Simulation summary

| compound | symmetry | system | method | remark | substitution energy E_sub [eV] |
|---|---|---|---|---|---|
| InGaZnO4 | R3m | Se substituting for Ga, 1 in 4 | r2SCAN | - | 6.2 |
| Au2In | Cmc21, no. 36 | Ge_In defect, substituted fraction x = 1/12 | LDA | doubtful: it includes the strain energy of another functional's geometry | 1.4 |
| Hf2Zr3Se7Te3 | P1, no. 1 | Sb_Se defect (site 4 of 7), substituted fraction x = 1/14 | GAM | doubtful: it includes the strain energy of another functional's geometry | 2.1 |
| MgCr2Te4 | I41/amd | Co substituting for Cr, 1 in 8 | PET-OMat-S (machine-learned potential) | - | 0.7 |
| KAu2PSe4 | I222, no. 23 | Ge_P defect, substituted fraction x = 1/4 | PBEsol | - | -0.4 |
| Sn2SSe | R3m | In substituting for Sn (next to 3 S), 1 in 14 | rVV10 | - | 0.1 |
| ZrCo2Zn | P4/mmm, no. 123 | Hg_Zn defect, substituted fraction x = 1/8 | PBEsol | - | 0.7 |
| Ba2MgZn3Si4 | P-4m2, no. 115 | Li_Zn defect (4-fold site), substituted fraction x = 1/12 | SG4 | doubtful: it includes the strain energy of another functional's geometry | 0.3 |
| alpha-Ge3N4 | - | Re_Ge defect (site 2 of 2), substituted fraction x = 1/12 | LDA | doubtful: it includes the strain energy of another functional's geometry | 3.1 |
| RuO3 | P6322, no. 182 | P_O defect, substituted fraction x = 1/18 | r²SCAN+rVV10 | doubtful: it includes the strain energy of another functional's geometry | -2.8 |
| Y4Zn3Sn | R-3m, no. 166 | Er_Y defect (next to 1 Sn, 6 Y and 7 Zn), substituted fraction x = 1/16 | PBEsol | - | -0.1 |
| hexagonal Ga2S3 | P61 | Na substituting for Ga (site 2 of 2), 1 in 12 | MS0 | doubtful: it includes the strain energy of another functional's geometry | 0.4 |